Simulation summary

compound	symmetry	case	theory	remark	result
trinickel aluminide	Pm-3m, no. 221	migration of the I interstitial, at rest I takes a site of Al and pushes that atom out	RPBE on rescaled r²SCAN geometries	not checked against measurements; run without spin, though r2SCAN would give the crystal moments; the lowest interstitial has a host atom off its site, which may take a high barrier to reach; in the undisturbed crystal it would dissolve less, bind to vacancies much more strongly and perhaps move faster; the small cell strains the interstitial, raising its energy; the small cell strains the saddle, raising its energy; reaching this path from the most stable site may cost more	migration energy for three-dimensional diffusion excluding zero-point energy 1.17 eV; 3D diffusion barrier with r2SCAN zero-point correction 1.16 eV
Ti2CN	I41/amd	F migration by the interstitial mechanism, at rest F takes a site of N and pushes that atom out	PBEsol on rescaled r²SCAN geometries	not checked against measurements; the lowest interstitial has a host atom off its site, which may take a high barrier to reach; in the undisturbed crystal it would dissolve less, bind to vacancies much more strongly and perhaps move faster; reaching this path from the most stable site may cost more	migration energy for three-dimensional diffusion excluding zero-point energy 2.72 eV; 3D diffusion barrier with r2SCAN zero-point correction 2.72 eV
TiC	Fm-3m	Ar migration by the interstitial mechanism, at rest Ar takes a site of C and pushes that atom out	DFT-r2SCAN	not checked against measurements; the lowest interstitial has a host atom off its site, which may take a high barrier to reach; the small cell strains the saddle, raising its energy; a lower path may have been missed	migration energy for three-dimensional diffusion excluding zero-point energy 5.52 eV; 3D migration energy barrier Em with zero-point correction 5.52 eV
dinickel silicide	Pnma, no. 62	migration of the Br interstitial, at rest Br takes a site of Si and pushes that atom out	r²SCAN+rVV10 on rescaled r²SCAN geometries	not checked against measurements; the whole cell distorts with the interstitial, so it may depend much on the cell's size; the small cell strains the interstitial, raising its energy; the small cell strains the saddle, raising its energy; the whole cell distorts at a saddle, so it may depend much on the cell's size; an unconverged hop may be higher; a lower path may have been missed	migration energy for three-dimensional diffusion excluding zero-point energy 0.95 eV; 3D diffusion barrier with r2SCAN zero-point correction 0.94 eV
divanadium nitride	P-31m, no. 162	migration of the F interstitial	DFT-r2SCAN	not checked against measurements; reaching this path from the most stable site may cost more	migration energy for three-dimensional diffusion excluding zero-point energy 2.07 eV; 3D migration energy barrier Em with zero-point correction 2.10 eV
molybdenum mononitride	Pnma, no. 62	migration of the F interstitial	RPBE on rescaled r²SCAN geometries	not checked against measurements; the small cell strains the saddle, raising its energy	migration energy for three-dimensional diffusion excluding zero-point energy 2.60 eV; 3D diffusion barrier with r2SCAN zero-point correction 2.58 eV
palladium	Fm-3m, no. 225	migration of the He interstitial	RPBE on rescaled r²SCAN geometries	not checked against measurements; run without spin, though r2SCAN would give the crystal moments	migration energy for three-dimensional diffusion excluding zero-point energy 0.11 eV; 3D diffusion barrier with r2SCAN zero-point correction 0.08 eV
iridium dioxide	P42/mnm, no. 136	migration of the Ar interstitial	r²SCAN+rVV10 on rescaled r²SCAN geometries	not checked against measurements; the small cell strains the saddle, raising its energy	migration energy for three-dimensional diffusion excluding zero-point energy 2.85 eV; 3D diffusion barrier with r2SCAN zero-point correction 2.84 eV
CoAl	Pm-3m	P migration by the interstitial mechanism	DFT-r2SCAN	not checked against measurements; run without spin, though r2SCAN would give the crystal moments; the small cell strains the interstitial, raising its energy; the small cell strains the saddle, raising its energy	migration energy for three-dimensional diffusion excluding zero-point energy 0.21 eV; 3D migration energy barrier Em with zero-point correction 0.19 eV
tantalum mononitride	P-62m, no. 189	migration of the S interstitial, at rest S takes a site of N and pushes that atom out	RPBE on rescaled r²SCAN geometries	not checked against measurements; the small cell strains the interstitial, raising its energy; the small cell strains the saddle, raising its energy; a lower path may have been missed	migration energy for three-dimensional diffusion excluding zero-point energy 4.84 eV; 3D diffusion barrier with r2SCAN zero-point correction 4.82 eV
trimolybdenum silicide	Pm-3n, no. 223	migration of the P interstitial	RPBE on rescaled r²SCAN geometries	not checked against measurements	migration energy for three-dimensional diffusion excluding zero-point energy 0.13 eV; 3D diffusion barrier with r2SCAN zero-point correction 0.11 eV
pentatitanium trisilicide	P63/mcm, no. 193	migration of the S interstitial	PBEsol on rescaled r²SCAN geometries	not checked against measurements; a lower path may have been missed	migration energy for three-dimensional diffusion excluding zero-point energy 6.11 eV; 3D diffusion barrier with r2SCAN zero-point correction 6.09 eV
Ag	Fm-3m	N migration by the interstitial mechanism	DFT-r2SCAN	this method missed its lab check on diffusivities	migration energy for three-dimensional diffusion excluding zero-point energy 0.64 eV; 3D migration energy barrier Em with zero-point correction 0.63 eV
scandium trialuminide	Pm-3m, no. 221	migration of the Br interstitial, at rest Br takes a site of Al and pushes that atom out	DFT-r2SCAN	not checked against measurements; the small cell strains the saddle, raising its energy	migration energy for three-dimensional diffusion excluding zero-point energy 1.51 eV; 3D migration energy barrier Em with zero-point correction 1.52 eV
aluminum	Fm-3m, no. 225	migration of the Br interstitial	PBEsol on rescaled r²SCAN geometries	not checked against measurements; the small cell strains the interstitial, raising its energy; the small cell strains the saddle, raising its energy; the barrier differs much at the rougher settings that chose the path	migration energy for three-dimensional diffusion excluding zero-point energy 0.32 eV; 3D diffusion barrier with r2SCAN zero-point correction 0.30 eV
TiAl3	I4/mmm	Br migration by the interstitial mechanism, at rest Br takes a site of Al and pushes that atom out	PBEsol on rescaled r²SCAN geometries	not checked against measurements	migration energy for three-dimensional diffusion excluding zero-point energy 1.22 eV; 3D diffusion barrier with r2SCAN zero-point correction 1.22 eV